crystal, symmetry, system, method, remark, surface energy [J/m2], measured
α-Ga2O3, R-3c, "(10-11) surface, 4.2 Å film", MACE-MPA-0+D3(BJ) (machine-learned potential), -, 1.56, -
TiNiGe2, Pmn21, "(100) surface, 7.7 Å film", DFT (PBE), doubtful: it includes the strain energy of another functional's geometry, 1.05, -
MgZn3O4, "Cm, no. 8", "(010) facet, 6.5 Å film", PBE+D3(BJ), doubtful: it includes the strain energy of another functional's geometry, 1.37, -
Cd2ZnS2Se, "I-4m2, no. 119", "(100) facet, 6.1 Å film", DFT-LDA, doubtful: it includes the strain energy of another functional's geometry, 0.54, -
cubic SrF2, Fm-3m, "(111) surface, 13.3 Å film", PET-MAD-S 1.6 (machine-learned potential), -, 0.45, "surface energy = 0.42 J/m² (single crystal, (111) face, cleavage)"
SrPd2BiP, "I4mm, no. 107", "(110) facet, 8.9 Å film", DFT (PBEsol), "doubtful: the cells may differ in a second way, such as a distortion that only some of them made, so their differences needn't come from the stated change", 0.68, -
HfTiN2, "P4/mmm, no. 123", "(110) facet, 6.5 Å film", PET-OMat-S (machine-learned potential), -, 1.09, -
alpha-quartz GeO2, P3221, "(0001) surface, 5.7 Å film", rigid-ion Morse (force field), -, 2.29, -
Ta2Si, I4/mcm, "(101) surface, 5.8 Å film", PET-OMAD-S (machine-learned potential), -, 2.74, -
HfTiGe2Si2, "F222, no. 22", "(110) facet, 6.5 Å film", MACE-MPA-0 (machine-learned potential), -, 1.51, -
hcp strontium, "P6_3/mmc, no. 194", "(10-10) facet, 3.6 Å film", PET-OMat-S (machine-learned potential), -, 0.36, -
GaAlP2, P3m1, "(11-20) surface, 5.8 Å film", PBE+D3(BJ), doubtful: it includes the strain energy of another functional's geometry, 1.08, -
CoFe, "Cmmm, no. 65", "(010) facet, 11.9 Å film", PET-OMat-S (machine-learned potential), -, 2.30, -
TiMo2RuN2, Imm2, "(100) surface, 8.3 Å film", PET-MAD-S 1.6 (machine-learned potential), -, 1.93, -
MgZn4S5, R3m, "(11-20) surface, 5.7 Å film", PBEsol+D3(BJ), doubtful: it includes the strain energy of another functional's geometry, 0.92, -
rhombohedral GeSe, R3m, "(11-20) surface, 15.7 Å film", DFT (PBEsol), -, 0.38, -
rocksalt sodium hydride, -, "(110) facet, 3.4 Å film", revPBE, -, 0.33, -
Hf3Zr2N5, Immm, "(010) surface, 6.8 Å film", PET-OMAD-S (machine-learned potential), -, 1.41, -
AlInGa4P4As2, "Cm, no. 8", "(010) facet, 11.9 Å film", DFT (PBE), doubtful: it includes the strain energy of another functional's geometry, 0.73, -
alpha-quartz silica, "P3_221, no. 154", "(0001) facet, 10.9 Å film", DFT (PBEsol), -, 2.38, "SiO2 (quartz, P3121): mean surface energy = 0.78 J/m² (powder)"
YInP2, "R-3m, no. 166", "(11-20) facet, 6.0 Å film", PET-OMat-S (machine-learned potential), -, 0.96, -
Mg3ZnO4, "P3m1, no. 156", "(11-20) facet, 8.0 Å film", TPSS, doubtful: it includes the strain energy of another functional's geometry, 1.29, -
NiSe, R3m, "(11-20) surface, 19.7 Å film", DFT (PBEsol), -, 0.71, -
TiRhCoAl, "P4mm, no. 99", "(110) facet, 8.5 Å film", MACE-MPA-0 (machine-learned potential), -, 1.83, -